Sr6S5 [#12] was studied in optB88-vdW (remark: doubtful: it includes the strain energy of another functional's geometry), where its formation energy equals -2.19 eV per atom.
Within rSCAN, TiAgAl6 [P4/mmm] (remark: doubtful: it includes the strain energy of another functional's geometry) is found to have a formation energy of -0.13 eV per atom.
Within RPA@r²SCAN, ordered Sn0.5Ge0.5S0.5Se1.5 [#156] is found to have a formation energy of -0.32 eV per atom.
Within mBEEF, SrGeTa2O8 [#12] is found to have a formation energy of -2.79 eV per atom.
HgGa2PbCl4 [C2/m] was studied in PET-OMAD-S (machine-learned potential), where its formation energy equals -0.73 eV per atom.
Within SCAN, Al5N4P [#119] is found to have a formation energy of -1.32 eV per atom.
Within DFT-r2SCAN, GaAuS2 [#122] is found to have a formation energy of -0.46 eV per atom.
MoWN [#12] was studied in DFT (LDA) (remark: doubtful: it includes the strain energy of another functional's geometry), where its formation energy equals -0.59 eV per atom.
Within DFT (LDA), Al5CuCo2 [#6] (remark: doubtful: it includes the strain energy of another functional's geometry) is found to have a formation energy of -0.30 eV per atom.
HfTi2In3 [P-3m1] was studied in DFT-r2SCAN, where its formation energy equals -0.09 eV per atom.
Within DFT-r2SCAN, AuY4La [#123] is found to have a formation energy of -0.27 eV per atom.
MgTiF6 [Fm-3m] was studied in r²SCAN+D3(BJ), where its formation energy equals -3.76 eV per atom.
Within r²SCAN+D3(BJ)-ATM+SOC, MgScCu3Ag [R3m] is found to have a formation energy of -0.17 eV per atom.
AgNaPo [#129] was studied in DFT-PBEsol, where its formation energy equals -0.38 eV per atom.
Within DFT (LDA), InZn2MgCa [#119] (remark: doubtful: it relaxed to a cell whose proportions differ from the given one's by over 8%) is found to have a formation energy of -0.22 eV per atom.
Within DFT-r2SCAN, TlY2RbSe4 [#187] is found to have a formation energy of -1.83 eV per atom.
Within RPA@r²SCAN, Zn2MgSSe2 [#156] is found to have a formation energy of -0.97 eV per atom.
Within PET-MAD-S 1.6 (machine-learned potential), AlCa [#63] is found to have a formation energy of -0.25 eV per atom.
Ga6Sb3SeS2 [C2/m] was studied in DFT-PBEsol, where its formation energy equals -0.16 eV per atom.
Within SevenNet-0 (machine-learned potential), ordered Sr0.5Ca0.5Al0.5Ga0.5 [#216] is found to have a formation energy of -0.20 eV per atom.
Within rSCAN, Tl2Pt3Sr [#191] is found to have a formation energy of -0.41 eV per atom.
LaLuCu2O2S2 [P4mm] was studied in SevenNet-0 (machine-learned potential), where its formation energy equals -2.04 eV per atom.
InCuPdTi [#216] was studied in DFT (LDA), where its formation energy equals -0.42 eV per atom.
GaAu2Sb [#160] was studied in r²SCAN-L, where its formation energy equals -0.05 eV per atom.
Within rSCAN, Cd2Zn2SeTe3 [P-4m2] (remark: doubtful: it includes the strain energy of another functional's geometry) is found to have a formation energy of -0.58 eV per atom.
TiNb2N3 [P63mc] was studied in TM (remark: doubtful: it includes the strain energy of another functional's geometry), where its formation energy equals -0.97 eV per atom.
Within DFT (LDA), HfTiMoAg [P4mm] (remark: doubtful: it includes the strain energy of another functional's geometry) is found to have a formation energy of -0.11 eV per atom.
Within rVV10, CdVI4 [#12] is found to have a formation energy of -0.86 eV per atom.
LuRbTe2 [#166] was studied in AM05, where its formation energy equals -1.35 eV per atom.
Within PBEsol+D3, Na2SbO3F [I4mm] is found to have a formation energy of -1.89 eV per atom.
Within r²SCAN+D3(BJ), 3R-Ta2CS2 [R-3m] is found to have a formation energy of -1.14 eV per atom.
Zn5HgCdSe7 [#160] was studied in r²SCAN+D4, where its formation energy equals -0.72 eV per atom.